DFT results

When one triplet O2 molecule in non-crystalline SiC hydrogenated to 42 at.% H (cell formula Si$_{40}$C$_{44}$H$_{60}$) is calculated with r2SCAN+rVV10 (remark: not checked against measurements; the glass is a bond-switching model; the search can miss sites where the gas takes an electron or reacts; in some cells the gas is partly an ion, which semilocal DFT favours, or another electronic state may be lower), the median activation energy of permeability for 5 model cells (peak of the lowest-barrier path across the glass, gas-phase reference) is 1.50 eV, the E$_{top}$ − E$_{gas}$ for permeation, ZPE included (highest point of the easiest path through the glass above the free-gas level, 5-cell median) is 1.55 eV, the overall diffusion barrier along the optimal minimum-energy path (MEP) through the glass, referenced to the lowest-energy site (5-cell median) is 1.43 eV and the diffusion barrier height ΔE‡ + ΔZPE (highest point of the easiest path through the glass minus the lowest site, median of 5 cells) is 1.43 eV.
When one NH3 molecule in amorphous sp²-BN (at one cell's bottleneck, in a ring of 8 B and 8 N atoms, centred 1.71 Å from the nearest atom of the undisturbed glass, closest contact H to B 1.95 Å) is calculated with r2SCAN+rVV10 (remark: not checked against measurements; the glass is a bond-switching model; for the intact gas, which may also react with the glass; a lower path may be missing), the E$_{TS}$ − E$_{gas}$ for permeation (TS: highest point of the easiest path through the glass, gas: free-gas reference state) is 2.38 eV, the E$_{TS}$ − E$_{min}$ for diffusion (TS: highest point of the easiest path through the glass, min: lowest-energy site) is 5.26 eV and the ZPE correction to the permeation barrier is 0.16 eV.
We ran r2SCAN on r2SCAN+rVV10 geometries on one Ar atom in amorphous carbon hydrogenated to 36 at.% H (model composition C$_{96}$H$_{54}$) (at one cell's bottleneck, centred 1.46 Å from the nearest atom of the undisturbed glass, closest contact Ar to H 1.93 Å) (remark: not checked against measurements; the glass is a bond-switching model) and found that its E$_{TS}$ − E$_{gas}$ for permeation (TS: highest point of the easiest path through the glass, gas: free-gas reference state) is 3.27 eV and its E$_{TS}$ − E$_{min}$ for diffusion (TS: highest point of the easiest path through the glass, min: lowest-energy site) is 3.32 eV.
When one He atom in normal-density amorphous SiO$_2$ generated by bond switching (at one cell's bottleneck, in a ring of 9 Si and 9 O atoms, centred 2.1 Å from the nearest atom of the undisturbed glass, closest contact He to O 2.32 Å) is calculated with r2SCAN+rVV10 (remark: this method missed its lab check on average over such films; the glass is a bond-switching model), the E$_{TS}$ − E$_{gas}$ for permeation (TS: highest point of the easiest path through the glass, gas: free-gas reference state) is 0.26 eV, the E$_{TS}$ − E$_{min}$ for diffusion (TS: highest point of the easiest path through the glass, min: lowest-energy site) is 0.31 eV and the ZPE correction to the permeation barrier is 0.04 eV.
We ran PBE0-D3(BJ) on r2SCAN+rVV10 geometries on one Ar atom in borophosphosilicate glass (Si$_{28}$B$_6$P$_4$O$_{75}$, B:P:Si = 3:2:14) (at one cell's bottleneck, in a ring of 5 Si, 3 B, 2 P and 10 O atoms, centred 1.95 Å from the nearest atom of the undisturbed glass, closest contact Ar to B 2.56 Å) (remark: not checked against measurements; the glass is a bond-switching model) and found that its E$_{TS}$ − E$_{gas}$ for permeation (TS: highest point of the easiest path through the glass, gas: free-gas reference state) is 1.21 eV and its E$_{TS}$ − E$_{min}$ for diffusion (TS: highest point of the easiest path through the glass, min: lowest-energy site) is 1.38 eV.
We ran rev-vdW-DF2 on r2SCAN+rVV10 geometries on one Ar atom in amorphous carbon-doped silicon oxide (SiCOH) with a methyl/Si molar ratio of unity (represented by Si$_{22}$C$_{22}$O$_{33}$H$_{66}$) (at one cell's bottleneck, centred 1.78 Å from the nearest atom of the undisturbed glass, closest contact Ar to H 2.56 Å) (remark: not checked against measurements; the glass is a bond-switching model) and found that its E$_{TS}$ − E$_{gas}$ for permeation (TS: highest point of the easiest path through the glass, gas: free-gas reference state) is 0.58 eV and its E$_{TS}$ − E$_{min}$ for diffusion (TS: highest point of the easiest path through the glass, min: lowest-energy site) is 0.71 eV.
When one CO molecule in organosilicate glass (SiCOH) with CH3/Si = 1/3 (Si$_{30}$C$_{10}$O$_{55}$H$_{30}$ model) (at one cell's bottleneck, centred 1.78 Å from the nearest atom of the undisturbed glass, closest contact O to H 2.46 Å) is calculated with r2SCAN on r2SCAN+rVV10 geometries (remark: not checked against measurements; the glass is a bond-switching model; the gas only turns or shifts at the saddle; the top is approximate, as no saddle converged), the E$_{TS}$ − E$_{gas}$ for permeation (TS: highest point of the easiest path through the glass, gas: free-gas reference state) is 0.16 eV and the E$_{TS}$ − E$_{min}$ for diffusion (TS: highest point of the easiest path through the glass, min: lowest-energy site) is 0.22 eV.
We ran PBE0-D3(BJ) on r2SCAN+rVV10 geometries on one NO molecule in amorphous SiCN:H with a hydrogen content of 39 at.% (simulation cell Si$_{36}$N$_{22}$C$_{28}$H$_{54}$) (at one cell's bottleneck, in a ring of 12 Si, 5 C and 7 N atoms, centred 1.37 Å from the nearest atom of the undisturbed glass, closest contact O to H 2.02 Å) (remark: not checked against measurements; the glass is a bond-switching model; the search can miss sites where the gas takes an electron or reacts; the top is approximate, as no saddle converged) and found that its E$_{TS}$ − E$_{gas}$ for permeation (TS: highest point of the easiest path through the glass, gas: free-gas reference state) is 1.10 eV and its E$_{TS}$ − E$_{min}$ for diffusion (TS: highest point of the easiest path through the glass, min: lowest-energy site) is 1.41 eV.
When one He atom in hydrogenated silicon nitride glass (SiN:H, H atomic fraction 20%) represented by Si$_{44}$N$_{62}$H$_{26}$ is calculated with rev-vdW-DF2 on r2SCAN+rVV10 geometries (remark: not checked against measurements; the glass is a bond-switching model), the median activation energy of permeability for 5 model cells (peak of the lowest-barrier path across the glass, gas-phase reference) is 0.72 eV and the overall diffusion barrier along the optimal minimum-energy path (MEP) through the glass, referenced to the lowest-energy site (5-cell median) is 0.64 eV.
When one Ar atom in organosilicate glass (SiCOH) with CH3/Si = 2/3 (Si$_{27}$C$_{18}$O$_{45}$H$_{54}$ model) (at one cell's bottleneck, centred 1.14 Å from the nearest atom of the undisturbed glass, closest contact Ar to H 2.66 Å) is calculated with r2SCAN on r2SCAN+rVV10 geometries (remark: not checked against measurements; the glass is a bond-switching model), the E$_{TS}$ − E$_{gas}$ for permeation (TS: highest point of the easiest path through the glass, gas: free-gas reference state) is 0.86 eV and the E$_{TS}$ − E$_{min}$ for diffusion (TS: highest point of the easiest path through the glass, min: lowest-energy site) is 0.85 eV.
When one Ar atom in PSG with a 1:8 P:Si atomic ratio (modeled as Si$_{32}$P$_4$O$_{74}$) (at one cell's bottleneck, in a ring of 11 Si, 1 P and 12 O atoms, centred 2.11 Å from the nearest atom of the undisturbed glass, closest contact Ar to O 2.59 Å) is calculated with rev-vdW-DF2 on r2SCAN+rVV10 geometries (remark: not checked against measurements; the glass is a bond-switching model), the E$_{TS}$ − E$_{gas}$ for permeation (TS: highest point of the easiest path through the glass, gas: free-gas reference state) is 1.15 eV and the E$_{TS}$ − E$_{min}$ for diffusion (TS: highest point of the easiest path through the glass, min: lowest-energy site) is 1.41 eV.
We ran PBE0-D3(BJ) on r2SCAN+rVV10 geometries on one NH3 molecule in OSG network (SiCOH) of composition Si$_{32}$C$_{16}$O$_{48}$H$_{32}$ whose bridging units are 25% CH$_2$ (at one cell's bottleneck, in a ring of 8 Si, 3 C and 5 O atoms, centred 2.3 Å from the nearest atom of the undisturbed glass, closest contact H to H 1.88 Å) (remark: not checked against measurements; the glass is a bond-switching model) and found that its E$_{TS}$ − E$_{gas}$ for permeation (TS: highest point of the easiest path through the glass, gas: free-gas reference state) is 0.16 eV and its E$_{TS}$ − E$_{min}$ for diffusion (TS: highest point of the easiest path through the glass, min: lowest-energy site) is 0.62 eV.
We ran PBE0-D3(BJ) on r2SCAN+rVV10 geometries on one Cl2 molecule in SiCO glass without hydrogen (carbon content 9 at.%, represented by Si$_{42}$C$_{10}$O$_{64}$) (at one cell's bottleneck, in a ring of 12 Si, 2 C and 10 O atoms, centred 2.88 Å from the nearest atom of the undisturbed glass, closest contact Cl to O 2.93 Å) (remark: not checked against measurements; the glass is a bond-switching model; for the intact gas, which may also react with the glass; the top is approximate, as no saddle converged) and found that its E$_{TS}$ − E$_{gas}$ for permeation (TS: highest point of the easiest path through the glass, gas: free-gas reference state) is -0.21 eV and its E$_{TS}$ − E$_{min}$ for diffusion (TS: highest point of the easiest path through the glass, min: lowest-energy site) is 0.37 eV.
We ran r2SCAN on r2SCAN+rVV10 geometries on one CO molecule in vitreous Si$_4$O$_5$N$_2$ (at one cell's bottleneck, in a ring of 6 Si, 3 N and 3 O atoms, centred 2.05 Å from the nearest atom of the undisturbed glass, closest contact O to O 2.47 Å) (remark: not checked against measurements; a learned potential made the glass; for the intact gas, which may also react with the glass) and found that its E$_{TS}$ − E$_{gas}$ for permeation (TS: highest point of the easiest path through the glass, gas: free-gas reference state) is 1.55 eV and its E$_{TS}$ − E$_{min}$ for diffusion (TS: highest point of the easiest path through the glass, min: lowest-energy site) is 1.62 eV.
We ran PBE0-D3(BJ) on r2SCAN+rVV10 geometries on one He atom in SiBCN (amorphous, 8 at% H, model formula Si$_{28}$B$_{24}$N$_{54}$C$_8$H$_{10}$) (remark: not checked against measurements; the glass is a bond-switching model) and found that its median activation energy of permeability for 5 model cells (peak of the lowest-barrier path across the glass, gas-phase reference) is 0.22 eV and its overall diffusion barrier along the optimal minimum-energy path (MEP) through the glass, referenced to the lowest-energy site (5-cell median) is 0.27 eV.
When one He atom in fluorosilicate glass (SiOF) with 7% F (modelled as Si36F8O68) (at one cell's bottleneck, in a ring of 8 Si and 8 O atoms, centred 2.41 Å from the nearest atom of the undisturbed glass, closest contact He to O 2.52 Å) is calculated with rev-vdW-DF2 on r2SCAN+rVV10 geometries (remark: not checked against measurements; the glass is a bond-switching model), the E$_{TS}$ − E$_{gas}$ for permeation (TS: highest point of the easiest path through the glass, gas: free-gas reference state) is 0.09 eV and the E$_{TS}$ − E$_{min}$ for diffusion (TS: highest point of the easiest path through the glass, min: lowest-energy site) is 0.14 eV.